First-principles data

We ran GLLB-SC on ordered Sc0.5Al0.5N (R-3m, No. 166) (+1.6% biaxial strain in the (0001) plane) and found that its computed minimum direct band gap is 3.991 eV.